First-principles data

formula	space group	system	method	result	experimental value
CCr2Ge	R-3m	double counting: fixed, bands: r2scan, kelvin: 600	r2SCAN+DMFT at 600 K with a fixed double counting, paramagnetic	paramagnetic DMFT band gap 0.0 eV; maximum single-axis long-lived local moment of the paramagnetic phase from DMFT 0.60 μ_B; largest single-axis instantaneous local moment from dynamical mean-field theory 2.07 μ_B	CCr2Ge (Cr2AlC type, P63/mmc): band gap = 0 eV (a metal, no gap)
CoFeGa2	P4/mmm	-	r2SCAN+DMFT at 600 K with a fixed double counting, paramagnetic	paramagnetic DMFT band gap 0.0 eV; largest single-axis instantaneous local moment from dynamical mean-field theory 1.83 μ_B; maximum single-axis long-lived local moment of the paramagnetic phase from DMFT 0.57 μ_B	-
FeGeMg	P4/nmm	double counting: fixed, bands: r2scan, kelvin: 600	r2SCAN+DMFT at 600 K with a fixed double counting, paramagnetic	paramagnetic DMFT band gap 0.0 eV	-
BiTiZr2	I4/mcm	double counting: fixed, bands: pbesol, kelvin: 600	PBEsol+DMFT at 600 K with a fixed double counting, paramagnetic	paramagnetic DMFT band gap 0.0 eV; mass enhancement m*/m from DFT+DMFT 1.11; DMFT electronic specific heat coefficient per formula unit 11.7 mJ/(mol K²); maximum single-axis long-lived local moment of the paramagnetic phase from DMFT 0.39 μ_B; largest single-axis instantaneous local moment from dynamical mean-field theory 1.72 μ_B	-
Al2FeY	Cmcm	double counting: fixed, bands: pbesol, kelvin: 600	PBEsol+DMFT at 600 K with a fixed double counting, paramagnetic	paramagnetic DMFT band gap 0.0 eV; mass enhancement m*/m from DFT+DMFT 1.80; DMFT electronic specific heat coefficient per formula unit 21.4 mJ/(mol K²); maximum single-axis long-lived local moment of the paramagnetic phase from DMFT 1.01 μ_B; largest single-axis instantaneous local moment from dynamical mean-field theory 1.96 μ_B	-
Hf4CrC5	I4/m	double counting: fixed, bands: r2scan, kelvin: 600	r2SCAN+DMFT at 600 K with a fixed double counting, paramagnetic	paramagnetic DMFT band gap 0.0 eV; largest single-axis instantaneous local moment from dynamical mean-field theory 2.39 μ_B	-
As4Pd	P21/c	-	r2SCAN+DMFT at 600 K with a fixed double counting, paramagnetic	paramagnetic DMFT band gap 0.0 eV; mass enhancement m*/m from DFT+DMFT 1.03; DMFT electronic specific heat coefficient per formula unit 4.0 mJ/(mol K²); largest single-axis instantaneous local moment from dynamical mean-field theory 0.83 μ_B; maximum single-axis long-lived local moment of the paramagnetic phase from DMFT 0.05 μ_B	-
Ca2La4Ni3N6	I4/mmm	-	PBEsol+DMFT at 600 K with a fixed double counting, paramagnetic	paramagnetic DMFT band gap 0.0 eV; mass enhancement m*/m from DFT+DMFT 1.53; DMFT electronic specific heat coefficient per formula unit 22.8 mJ/(mol K²); largest single-axis instantaneous local moment from dynamical mean-field theory 1.08 μ_B; maximum single-axis long-lived local moment of the paramagnetic phase from DMFT 0.25 μ_B	-
Co8In5Ir2Ti5	I4/m	double counting: fixed, bands: r2scan, kelvin: 600	r2SCAN+DMFT at 600 K with a fixed double counting, paramagnetic	paramagnetic DMFT band gap 0.0 eV; maximum single-axis long-lived local moment of the paramagnetic phase from DMFT 0.49 μ_B; largest single-axis instantaneous local moment from dynamical mean-field theory 1.56 μ_B	-
CaNbO6TiY	Cc	double counting: fixed, bands: pbesol, kelvin: 600	PBEsol+DMFT at 600 K with a fixed double counting, paramagnetic	paramagnetic DMFT band gap 0.0 eV; mass enhancement m*/m from DFT+DMFT 1.94; DMFT electronic specific heat coefficient per formula unit 31.0 mJ/(mol K²); maximum single-axis long-lived local moment of the paramagnetic phase from DMFT 0.61 μ_B; largest single-axis instantaneous local moment from dynamical mean-field theory 1.57 μ_B	-
CoFe7Nb8Sb8	F-43m	double counting: fixed, bands: pbesol, kelvin: 600	PBEsol+DMFT at 600 K with a fixed double counting, paramagnetic	paramagnetic DMFT band gap 0.0 eV; mass enhancement m*/m from DFT+DMFT 1.12; DMFT electronic specific heat coefficient per formula unit 20.2 mJ/(mol K²); long-time local moment from DMFT 0.10 μ_B; largest single-axis instantaneous local moment from dynamical mean-field theory 1.68 μ_B	-
Heusler AlFe2Ti	-	double counting: fixed, bands: pbesol, kelvin: 600	PBEsol+DMFT at 600 K with a fixed double counting, paramagnetic	paramagnetic DMFT band gap 0.0 eV; mass enhancement m*/m from DFT+DMFT 1.51; DMFT electronic specific heat coefficient per formula unit 20.4 mJ/(mol K²); maximum single-axis long-lived local moment of the paramagnetic phase from DMFT 0.42 μ_B; largest single-axis instantaneous local moment from dynamical mean-field theory 1.73 μ_B	-
LiN4Ti2V	R-3m	double counting: following, kelvin: 600	PBEsol+DMFT at 600 K, paramagnetic	paramagnetic DMFT band gap 0.0 eV; mass enhancement m*/m from DFT+DMFT 1.60; DMFT electronic specific heat coefficient per formula unit 5.6 mJ/(mol K²); maximum single-axis long-lived local moment of the paramagnetic phase from DMFT 0.50 μ_B; largest single-axis instantaneous local moment from dynamical mean-field theory 1.82 μ_B	-
N2TiV	P63/mmc	-	r2SCAN+DMFT at 600 K, paramagnetic	paramagnetic DMFT band gap 0.0 eV	-
CoPd7S2	P1	j: 0.1, double counting: fixed, bands: pbesol, kelvin: 600	PBEsol+DMFT at 600 K with J = 0.1 eV and a fixed double counting, paramagnetic	paramagnetic DMFT band gap 0.0 eV; mass enhancement m*/m from DFT+DMFT 1.72; DMFT electronic specific heat coefficient per formula unit 36.3 mJ/(mol K²); maximum single-axis long-lived local moment of the paramagnetic phase from DMFT 0.73 μ_B; largest single-axis instantaneous local moment from dynamical mean-field theory 1.40 μ_B	-
Fe8Ga4V3W	Pm-3m	double counting: fixed, bands: pbesol, kelvin: 600	PBEsol+DMFT at 600 K with a fixed double counting, paramagnetic	paramagnetic DMFT band gap 0.0 eV; mass enhancement m*/m from DFT+DMFT 1.70; DMFT electronic specific heat coefficient per formula unit 52.6 mJ/(mol K²); maximum single-axis long-lived local moment of the paramagnetic phase from DMFT 0.38 μ_B; largest single-axis instantaneous local moment from dynamical mean-field theory 1.79 μ_B	-
Ti2MnCo	Fm-3m	double counting: fixed, bands: pbesol, kelvin: 600	PBEsol+DMFT at 600 K with a fixed double counting, paramagnetic	paramagnetic DMFT band gap 0.0 eV; mass enhancement m*/m from DFT+DMFT 1.35; DMFT electronic specific heat coefficient per formula unit 6.4 mJ/(mol K²); long-time local moment from DMFT 0.19 μ_B; instantaneous local moment (DFT+DMFT) 1.81 μ_B	-
Fe3Al4Si	C2/c	double counting: fixed, bands: pbesol, kelvin: 600	PBEsol+DMFT at 600 K with a fixed double counting, paramagnetic	paramagnetic DMFT band gap 0.0 eV; mass enhancement m*/m from DFT+DMFT 2.25; DMFT electronic specific heat coefficient per formula unit 46.6 mJ/(mol K²); maximum single-axis long-lived local moment of the paramagnetic phase from DMFT 0.97 μ_B; largest single-axis instantaneous local moment from dynamical mean-field theory 1.85 μ_B	-
CoCuNi2	P4/mmm	double counting: fixed, kelvin: 600	PBEsol+DMFT at 600 K with a fixed double counting, paramagnetic	paramagnetic DMFT band gap 0.0 eV; mass enhancement m*/m from DFT+DMFT 3.60; DMFT electronic specific heat coefficient per formula unit 108.0 mJ/(mol K²); maximum single-axis long-lived local moment of the paramagnetic phase from DMFT 1.50 μ_B; largest single-axis instantaneous local moment from dynamical mean-field theory 1.80 μ_B	-
AsMnNi	F-43m	double counting: fixed, kelvin: 600	PBEsol+DMFT at 600 K with a fixed double counting, paramagnetic	paramagnetic DMFT band gap 0.0 eV; maximum single-axis long-lived local moment of the paramagnetic phase from DMFT 3.70 μ_B; largest single-axis instantaneous local moment from dynamical mean-field theory 3.83 μ_B	-
Fe2MnSn	Cmcm	double counting: fixed, bands: r2scan, kelvin: 600	r2SCAN+DMFT at 600 K with a fixed double counting, paramagnetic	paramagnetic DMFT band gap 0.0 eV; maximum single-axis long-lived local moment of the paramagnetic phase from DMFT 2.93 μ_B; largest single-axis instantaneous local moment from dynamical mean-field theory 3.26 μ_B	-
BeNi2Si2	P-3m1	double counting: fixed, bands: pbesol, kelvin: 600	PBEsol+DMFT at 600 K with a fixed double counting, paramagnetic	paramagnetic DMFT band gap 0.0 eV; mass enhancement m*/m from DFT+DMFT 1.10; DMFT electronic specific heat coefficient per formula unit 2.7 mJ/(mol K²); maximum single-axis long-lived local moment of the paramagnetic phase from DMFT 0.01 μ_B; largest single-axis instantaneous local moment from dynamical mean-field theory 0.93 μ_B	-
LaTh3Cr8Si8	P4/mmm	double counting: fixed, bands: r2scan, kelvin: 600	r2SCAN+DMFT at 600 K with a fixed double counting, paramagnetic	paramagnetic DMFT band gap 0.0 eV; long-time local moment from DMFT 2.40 μ_B; instantaneous local moment (DFT+DMFT) 3 μ_B	-
Ba6O18Tc5	R-3m	double counting: following, bands: r2scan, kelvin: 600	r2SCAN+DMFT at 600 K, paramagnetic	paramagnetic DMFT band gap 0.0 eV; largest single-axis instantaneous local moment from dynamical mean-field theory 2.42 μ_B	-
Cr2Ru3Al	P-3m1	double counting: fixed, bands: r2scan, kelvin: 600	r2SCAN+DMFT at 600 K with a fixed double counting, paramagnetic	paramagnetic DMFT band gap 0.0 eV; maximum single-axis long-lived local moment of the paramagnetic phase from DMFT 0.98 μ_B; largest single-axis instantaneous local moment from dynamical mean-field theory 2.22 μ_B	-
Fe4Nb3Sb4Zr	P-43m	double counting: fixed, bands: r2scan, kelvin: 600	r2SCAN+DMFT at 600 K with a fixed double counting, paramagnetic	paramagnetic DMFT band gap 0.0 eV; mass enhancement m*/m from DFT+DMFT 1.37; DMFT electronic specific heat coefficient per formula unit 21.1 mJ/(mol K²); maximum single-axis long-lived local moment of the paramagnetic phase from DMFT 0.28 μ_B; largest single-axis instantaneous local moment from dynamical mean-field theory 1.69 μ_B	-
Ba2MoNbO6	I41/amd	j: 0.1, double counting: following, bands: pbesol, kelvin: 600	PBEsol+DMFT at 600 K with J = 0.1 eV, paramagnetic	paramagnetic DMFT band gap 0.0 eV; mass enhancement m*/m from DFT+DMFT 1.39; DMFT electronic specific heat coefficient per formula unit 7.9 mJ/(mol K²); maximum single-axis long-lived local moment of the paramagnetic phase from DMFT 0.39 μ_B; largest single-axis instantaneous local moment from dynamical mean-field theory 1.59 μ_B	-
Co3Rh5	Amm2	double counting: fixed, bands: r2scan, kelvin: 600	r2SCAN+DMFT at 600 K with a fixed double counting, paramagnetic	paramagnetic DMFT band gap 0.0 eV; maximum single-axis long-lived local moment of the paramagnetic phase from DMFT 0.90 μ_B; largest single-axis instantaneous local moment from dynamical mean-field theory 1.68 μ_B	-
La2N3Ru	Immm	double counting: fixed, bands: r2scan, kelvin: 600	r2SCAN+DMFT at 600 K with a fixed double counting, paramagnetic	paramagnetic DMFT band gap 0.0 eV; mass enhancement m*/m from DFT+DMFT 1.40; DMFT electronic specific heat coefficient per formula unit 14.7 mJ/(mol K²); maximum single-axis long-lived local moment of the paramagnetic phase from DMFT 0.50 μ_B; largest single-axis instantaneous local moment from dynamical mean-field theory 1.66 μ_B	-
MnFeRu2	Ama2	double counting: fixed, bands: pbesol, kelvin: 600	PBEsol+DMFT at 600 K with a fixed double counting, paramagnetic	paramagnetic DMFT band gap 0.0 eV; mass enhancement m*/m from DFT+DMFT 1.52; DMFT electronic specific heat coefficient per formula unit 13.8 mJ/(mol K²); maximum single-axis long-lived local moment of the paramagnetic phase from DMFT 0.59 μ_B; largest single-axis instantaneous local moment from dynamical mean-field theory 2.22 μ_B	-
AgF5V	C2/c	double counting: fixed, bands: pbesol, kelvin: 600	PBEsol+DMFT at 600 K with a fixed double counting, paramagnetic	paramagnetic DMFT band gap 0.0 eV; maximum single-axis long-lived local moment of the paramagnetic phase from DMFT 1.85 μ_B; largest single-axis instantaneous local moment from dynamical mean-field theory 2.04 μ_B	-
LuNi3H	Pm-3m	double counting: fixed, bands: r2scan, kelvin: 600	r2SCAN+DMFT at 600 K with a fixed double counting, paramagnetic	paramagnetic DMFT band gap 0.0 eV; mass enhancement m*/m from DFT+DMFT 1.13; DMFT electronic specific heat coefficient per formula unit 4.2 mJ/(mol K²); maximum single-axis long-lived local moment of the paramagnetic phase from DMFT 0.02 μ_B; largest single-axis instantaneous local moment from dynamical mean-field theory 0.96 μ_B	-